Calculated properties

Calculations on the (110) surface of La3NPBi [P21/m] (7.7 Å film) with SOGGA yield an ionization potential of 3.46 eV.
Calculations on the CaZrV2O8(100) surface [I-4m2, #119] (slab thickness = 7.0 Å) with PBEsol yield an ionization potential of 7.48 eV.
With HISS, we obtain for the Ga3As2Sb(10-10) surface [P31m, #157] (slab thickness = 12.3 Å) an ionization potential of 5.39 eV.
With PBEsol, we obtain for the KFeAgF6(100) surface [C2, #5] (slab thickness = 11.8 Å) (remark: doubtful: the cells may be in different spin or electronic states, so their differences needn't come from the stated change) an ionization potential of 6.99 eV.
With vdW-DF2, we obtain for the (001) surface of Na2Li2HfO4 [C2/m] (12.2 Å film) an ionization potential of 4.58 eV.
Calculations on a 2D form of chromium thiochloride [Pmmn, #59] (number of layers: 1) with PBEsol+SOC yield an ionization potential of 6.14 eV.
Calculations on the β-lanthanum disulphide(100) surface (slab thickness = 4.0 Å) with HISS yield an ionization potential of 7.09 eV.
Calculations on the AuAsTe4(010) surface [C2/m, #12] (slab thickness = 6.3 Å) with r2SCAN+SOC yield an ionization potential of 5.05 eV.
With rev-vdW-DF2, we obtain for a 2D form of Sn2TeS6 [P-31m, #162] (layer count 2) an ionization potential of 6.21 eV.
Calculations on the ordered Ba0.5Ca1.5Ge(010) surface [Pmc2_1, #26] (slab thickness = 9.0 Å) with r2SCAN+D3(BJ) yield an ionization potential of 2.74 eV.
With HSE06+D3, we obtain for a 2D form of TaS2H [R3m, #160] (layer count 2) an ionization potential of 6.86 eV.
With PBEsol, we obtain for a (11-20) film of MgZn3Te4 (about 11 Å thick, with O for the outermost Te) an ionization potential of 5.23 eV.
Calculations on the RuInO4(001) surface [P2/c, #13] (slab thickness = 5.2 Å) with r²SCAN (remark: not the ground state) yield an ionization potential of 5.72 eV.
Calculations on the RbHgBr3(001) surface [C2/m, #12] (slab thickness = 10.2 Å) with MS0 yield an ionization potential of 6.60 eV.
With HISS+SOC, we obtain for the Ba2Cu2Cd2S5(100) surface [C2/m, #12] (slab thickness = 13.2 Å) an ionization potential of 4.71 eV.
With HLE17, we obtain for the (100) surface of Ga2BN3 [Imm2] (7.4 Å film) an ionization potential of 6.51 eV.
With HISS, we obtain for the Sc2BiSbO8(010) surface [Cmmm, #65] (slab thickness = 10.4 Å) an ionization potential of 9.18 eV.
With r2SCAN+D3(BJ), we obtain for the Cd2ZnS2Te(11-20) surface [P3m1, #156] (slab thickness = 10.4 Å) an ionization potential of 5.42 eV.
With r2SCAN-L, we obtain for the In2GaAs3(110) surface [C222_1, #20] (slab thickness = 17.0 Å) an ionization potential of 4.74 eV.
With TASK, we obtain for the (11-20) surface of CdS [R3m] (6.2 Å film) an ionization potential of 6.22 eV. In the lab, CdS (phase not stated) shows an ionisation energy of 7.26 eV (photothreshold).
Calculations on the MgNiO3(100) surface [Pnma, #62] (slab thickness = 5.1 Å) with HSE06 (remark: doubtful: this k-mesh is coarse for a metal) yield an ionization potential of 7.22 eV.
With HISS, we obtain for the (100) surface of AcHO2 [P21] (8.5 Å film) an ionization potential of 5.79 eV.
Calculations on the SrAl2Te4(101) surface [P4/nbm, #125] (slab thickness = 7.7 Å) with r²SCAN yield an ionization potential of 5.55 eV.
Calculations on the (110) surface of CaZn2Sb2 [Amm2] (12.2 Å film) with PBEsol (remark: doubtful: the cells may differ in a second way, such as a distortion that only some of them made, so their differences needn't come from the stated change) yield an ionization potential of 4.23 eV.